## manganese sitting on aluminum or gallium sites where the Al₀.₅Ga₀.₅As layer meets the underlying GaAs(001), 1.56×10¹⁴ cm⁻²
DFT-r2SCAN results
substitutional impurity energy on the aluminum site in the bulk region of Al₀.₅Ga₀.₅As, referenced to the principal interface site: 0.05 eV
substitutional impurity energy on the gallium site in the bulk region of Al₀.₅Ga₀.₅As, referenced to the principal interface site: 0.04 eV

## Ge in place of Si at the interface of Er3Si5(11-21) on Si(001), 1.69×10¹⁴ per cm²
DFT-r2SCAN results
remark: an idealized interface; this method failed its lab check
substitutional impurity energy on the silicon site in the bulk region of Er₃Si₅, referenced to the principal interface site: 0.19 eV

## interstitial H at the Ti₅Si₃(101̄1)/Si(001) interface, 1.69×10¹⁴ cm⁻²
DFT-r2SCAN results
remark: the contact is strongly strained; an idealized interface; this method failed its lab check
energy of an interstitial in Si away from the interface, relative to the main interface site: 2.37 eV
relative energy of the interface interstitial (main interface site as zero): 0.00 eV
interstitial site energy in the bulk-like region of Ti₅Si₃, referenced to the main interfacial site: 0.04 eV

## Ga in place of Ge or Si at the interface of NiSi0.5Ge0.5(010) on Si0.5Ge0.5(001), 1.62×10¹⁴ per cm²
DFT-r2SCAN results
remark: an idealized interface; this method failed its lab check
ΔE (substituting for Ge in NiSi₀.₅Ge₀.₅ atomic layer 2, relative to the main interface site): 0.22 eV
energy to move the dopant from the main interface site to the Ge site in the third atomic layer of NiSi₀.₅Ge₀.₅: 0.00 eV
substitutional impurity energy on the germanium site in the bulk region of NiSi₀.₅Ge₀.₅, referenced to the principal interface site: 0.02 eV

## substitutional Sb on the Ge site at the NiGe(010)/Ge(001) interface, 1.55×10¹⁴ cm⁻²
DFT-HSE06 results
remark: a lone dopant may differ; an idealized interface; the same calculation in r2SCAN failed its lab check
energy on the substitutional site in the interior of Ge relative to the main interface site: 0.99 eV
solute energy relative to the main interface site (Ge site, third atomic layer on the Ge side): 0.26 eV
relative energy (Ge site in the 2nd Ge atomic layer vs. main interface site): 0.12 eV
energy difference ΔE for Ge-site substitution in the first Ge atomic layer, measured from the main interface site: 0.00 eV
substitutional impurity energy on the germanium site in the bulk region of NiGe, referenced to the principal interface site: 0.40 eV

## C54-TiSi₂(111)//Si(001) interface, P on Si site, 1.12×10¹⁴ cm⁻²
DFT-r2SCAN results
remark: an idealized interface; this method failed its lab check
energy on the substitutional site in the interior of Si relative to the main interface site: 1.09 eV
E(Si site, 7th Si atomic layer) − E(main interface site): 0.97 eV
solute energy relative to the main interface site (Si site, third atomic layer on the Si side): 0.59 eV
energy difference ΔE for Si-site substitution in the first Si atomic layer, measured from the main interface site: 0.20 eV
ΔE(X_Si, layer 2 of C54-TiSi₂), referenced to the main interface site: 0.00 eV
energy relative to the main interface site for a dopant substituting for Si in the 3rd atomic layer of C54-TiSi₂: 0.11 eV

## Ga in place of Ge at the interface of NiGe(212) on Ge(001), 1.55×10¹⁴ per cm²
DFT-r2SCAN results
remark: the contact is strongly strained; an idealized interface; this method failed its lab check
substitutional impurity energy on the germanium site in the bulk region of NiGe, referenced to the principal interface site: 0.17 eV

## Sn substituting for Ge at the Al(001)/Ge(001) interface, 1.55×10¹⁴ cm⁻²
DFT-r2SCAN results
remark: an idealized interface; this method failed its lab check
energy on the substitutional site in the interior of Ge relative to the main interface site: 0.20 eV
substitutional dopant energy in the sixth germanium atomic layer from the interface, referenced to the primary interface site: 0.19 eV
solute energy relative to the main interface site (Ge site, third atomic layer on the Ge side): 0.17 eV
relative energy (Ge site in the 2nd Ge atomic layer vs. main interface site): 0.00 eV
energy difference ΔE for Ge-site substitution in the first Ge atomic layer, measured from the main interface site: 0.06 eV
energy on the substitutional site in the interior of Al relative to the main interface site: 1.01 eV

## C occupying the Si site at the SiO₂/Si(001) boundary, graded model, 1.69×10¹⁴ cm⁻²
DFT-r2SCAN results
remark: energies inside the oxide are probably several eV too high; an idealized interface; this method failed its lab check
energy on the substitutional site in the interior of Si relative to the main interface site: 0.68 eV
substitutional dopant energy in the sixth silicon atomic layer from the interface, referenced to the primary interface site: 0.69 eV
solute energy relative to the main interface site (Si site, third atomic layer on the Si side): 0.38 eV
relative energy (Si site in the 2nd Si atomic layer vs. main interface site): 0.00 eV
energy difference ΔE for Si-site substitution in the first Si atomic layer, measured from the main interface site: 2.48 eV
substitutional impurity energy on the silicon site in the bulk region of SiO₂, referenced to the principal interface site: 5.96 eV

## Si-on-Si₀.₇₅Ge₀.₂₅(001) heterojunction with Be incorporated on an interfacial Ge or Si lattice site, 1.66×10¹⁴ cm⁻²
DFT-r2SCAN results
remark: the alloy is an ordered stand-in
substitutional impurity energy on the silicon site in the bulk region of Si₀.₇₅Ge₀.₂₅, referenced to the principal interface site: 0.00 eV
substitutional impurity energy on the germanium site in the bulk region of Si₀.₇₅Ge₀.₂₅, referenced to the principal interface site: 0.04 eV
energy change on moving the dopant from the main interface site to the Si site in the sixth atomic layer on the Si₀.₇₅Ge₀.₂₅ side: -0.02 eV
energy to move the dopant from the main interface site to the Ge site in the third atomic layer of Si₀.₇₅Ge₀.₂₅: 0.08 eV
energy to move the dopant from the main interface site to the Si site in the third atomic layer of Si₀.₇₅Ge₀.₂₅: 0.00 eV
ΔE (substituting for Si in Si₀.₇₅Ge₀.₂₅ atomic layer 2, relative to the main interface site): 0.02 eV

## TiN(001)/InP(001) heterojunction with S replacing P at the interface, 1.43×10¹⁴ cm⁻²
DFT-r2SCAN results
remark: an idealized interface; this method failed its lab check on Si and Ge
substitutional impurity energy on the phosphorus site in the bulk region of InP, referenced to the principal interface site: 1.35 eV
energy at the P site in the seventh atomic layer of InP relative to the main interface site: 1.23 eV
energy to move the dopant from the main interface site to the P site in the third atomic layer of InP: 0.77 eV
energy with respect to the main interfacial site when replacing phosphorus in the first atomic layer of InP: 0.00 eV

## Se in place of Ge at the interface of PdGe(001) on Ge(111), 1.2×10¹⁴ per cm²
DFT-HSE06 results
remark: an idealized interface; the same calculation in r2SCAN failed its lab check
energy on the substitutional site in the interior of Ge relative to the main interface site: 2.43 eV
solute energy relative to the main interface site (Ge site, third atomic layer on the Ge side): 1.36 eV
energy with respect to the main interfacial site when replacing germanium in the first atomic layer of PdGe: 0.00 eV
substitutional impurity energy on the germanium site in the bulk region of PdGe, referenced to the principal interface site: 1.48 eV

## C_As at the Au(001)/GaAs(001) interface, 1.56×10¹⁴ cm⁻²
DFT-r2SCAN results
remark: an idealized interface; this method failed its lab check on Si and Ge
substitutional impurity energy on the arsenic site in the bulk region of GaAs, referenced to the principal interface site: 0.51 eV
energy change on moving the impurity from the main interface site to the arsenic site in the eighth atomic layer of GaAs: 0.42 eV
energy difference ΔE when replacing As in the fourth GaAs atomic layer, measured from the main interface site: 0.13 eV
ΔE (substituting for As in GaAs atomic layer 2, relative to the main interface site): 0.00 eV

## Si/Si₀.₇₅Ge₀.₂₅(001) heterojunction with Li incorporated interstitially at the interface, 1.66×10¹⁴ cm⁻²
DFT-HSE06 results
remark: the alloy is an ordered stand-in
interstitial site energy in the bulk-like region of Si₀.₇₅Ge₀.₂₅, referenced to the main interfacial site: -0.01 eV
relative energy of the interface interstitial (main interface site as zero): 0.00 eV
energy of an interstitial in Si away from the interface, relative to the main interface site: 0.06 eV

## Si in place of Ga or In at the interface of In0.5Ga0.5As on InP(001), 1.43×10¹⁴ per cm²
DFT-r2SCAN results
remark: another sort of site lies lower
energy to move the dopant from the main interface site to the In site in the third atomic layer of InP: 0.05 eV
energy with respect to the main interfacial site when replacing indium in the first atomic layer of InP: 0.00 eV
ΔE (substituting for Ga in In₀.₅Ga₀.₅As atomic layer 2, relative to the main interface site): 0.11 eV
substitutional impurity energy on the gallium site in the bulk region of In₀.₅Ga₀.₅As, referenced to the principal interface site: 0.08 eV
substitutional impurity energy on the indium site in the bulk region of In₀.₅Ga₀.₅As, referenced to the principal interface site: -0.03 eV

## substitutional Sb on Ge or Si sites at the Ge/Si(111) interface, 1.95×10¹⁴ cm⁻²
DFT-HSE06 results
energy on the substitutional site in the interior of Si relative to the main interface site: -0.03 eV
solute energy relative to the main interface site (Si site, third atomic layer on the Si side): 0.00 eV
energy difference ΔE for Si-site substitution in the first Si atomic layer, measured from the main interface site: 0.02 eV
energy on the substitutional site in the interior of Ge relative to the main interface site: 0.24 eV

## Be in place of Ge or Si at the interface of Si0.5Ge0.5 on Ge(001), 1.55×10¹⁴ per cm²
DFT-r2SCAN results
remark: the alloy is an ordered stand-in
substitutional impurity energy on the germanium site in the bulk region of Si₀.₅Ge₀.₅, referenced to the principal interface site: 0.50 eV
substitutional impurity energy on the silicon site in the bulk region of Si₀.₅Ge₀.₅, referenced to the principal interface site: 0.48 eV

## Pt(001)/GaN(0001) interface with Si on the Ga site, 1.42×10¹⁴ cm⁻²
DFT-r2SCAN results
remark: a nearly equal site gives another shift; a lone dopant may differ; an idealized interface; this method failed its lab check on Si and Ge
substitutional impurity energy on the gallium site in the bulk region of GaN, referenced to the principal interface site: 1.31 eV
relative energy for Ga-site substitution in the 5th GaN atomic layer (main interface site taken as zero): 0.46 eV
energy to move the dopant from the main interface site to the Ga site in the third atomic layer of GaN: 0.00 eV
energy with respect to the main interfacial site when replacing gallium in the first atomic layer of GaN: 0.07 eV

## substitutional Ge on the Si site at the TiSi(001)/Si(111) interface, 1.95×10¹⁴ cm⁻²
DFT-HSE06 results
remark: the contact is strongly strained; an idealized interface; the same calculation in r2SCAN failed its lab check
energy on the substitutional site in the interior of Si relative to the main interface site: 0.09 eV
solute energy relative to the main interface site (Si site, third atomic layer on the Si side): 0.08 eV
energy difference ΔE for Si-site substitution in the first Si atomic layer, measured from the main interface site: 0.00 eV
energy with respect to the main interfacial site when replacing silicon in the first atomic layer of TiSi: 0.05 eV
substitutional impurity energy on the silicon site in the bulk region of TiSi, referenced to the principal interface site: 0.31 eV

## boron sitting on aluminum or gallium sites where the Al₀.₂₅Ga₀.₇₅As layer meets the underlying GaAs(001), 1.56×10¹⁴ cm⁻²
DFT-r2SCAN results
substitutional impurity energy on the gallium site in the bulk region of Al₀.₂₅Ga₀.₇₅As, referenced to the principal interface site: 0.06 eV
substitutional impurity energy on the aluminum site in the bulk region of Al₀.₂₅Ga₀.₇₅As, referenced to the principal interface site: 0.00 eV

## interstitial F at the Al(001)/Si(001) interface, 1.69×10¹⁴ cm⁻²
DFT-r2SCAN results
remark: another sort of site lies lower; the contact is strongly strained; a lone dopant may differ; an idealized interface; this method failed its lab check
energy of an interstitial in Si away from the interface, relative to the main interface site: 2.29 eV
relative energy of the interface interstitial (main interface site as zero): 0.00 eV
energy of an interstitial in Al away from the interface, relative to the main interface site: 1.76 eV
energy on the substitutional site in the interior of Al relative to the main interface site: 1.37 eV

## Zn in place of Ga at the interface of Au(001) on GaAs(001), 1.56×10¹⁴ per cm²
DFT-HSE06 results
remark: an idealized interface; the same calculation in r2SCAN failed its lab check on Si and Ge
substitutional impurity energy on the gallium site in the bulk region of GaAs, referenced to the principal interface site: 0.87 eV
energy to move the dopant from the main interface site to the Ga site in the third atomic layer of GaAs: 0.34 eV
energy with respect to the main interfacial site when replacing gallium in the first atomic layer of GaAs: 0.00 eV

## Sb in place of Ge at the interface of GeO2 on Ge(001), 1.55×10¹⁴ per cm²
DFT-r2SCAN results
remark: energies inside the oxide are probably several eV too high; an idealized interface; this method failed its lab check
energy on the substitutional site in the interior of Ge relative to the main interface site: 0.16 eV
substitutional dopant energy in the sixth germanium atomic layer from the interface, referenced to the primary interface site: 0.17 eV
solute energy relative to the main interface site (Ge site, third atomic layer on the Ge side): 0.21 eV
relative energy (Ge site in the 2nd Ge atomic layer vs. main interface site): 0.00 eV
energy difference ΔE for Ge-site substitution in the first Ge atomic layer, measured from the main interface site: 0.29 eV
substitutional impurity energy on the germanium site in the bulk region of GeO₂, referenced to the principal interface site: 1.42 eV

## Se_(Ge,Si) at the CoSi₂(001)/Si₀.₅Ge₀.₅(001) interface, 1.62×10¹⁴ cm⁻²
DFT-HSE06 results
remark: the contact is strongly strained; a lone dopant may differ; an idealized interface; the same calculation in r2SCAN failed its lab check
substitutional impurity energy on the germanium site in the bulk region of Si₀.₅Ge₀.₅, referenced to the principal interface site: 1.49 eV
energy to move the dopant from the main interface site to the Si site in the third atomic layer of Si₀.₅Ge₀.₅: 1.09 eV
energy with respect to the main interfacial site when replacing silicon in the first atomic layer of CoSi₂: 0.00 eV
substitutional impurity energy on the silicon site in the bulk region of CoSi₂, referenced to the principal interface site: 0.82 eV